Task: estimate the DFT (r2SCAN) result for P substituting for Sb (6-fold site) in a sheet of Bi2Sb2S3Se3 (1 in 12) (remark: doubtful).
Answer: ionisation energy 5.61 eV